compound	system	functional	shortest C–Mo distance between the molecule and the surface (C in the molecule, Mo in the surface) [angstrom]	maximum fractional increase in the molecule's C-H bond length upon adsorption [%]
bare molybdenum(110)	triisobutylaluminium adsorbed, cell footprint 1.54 nm²	r²SCAN+rVV10	2.59	4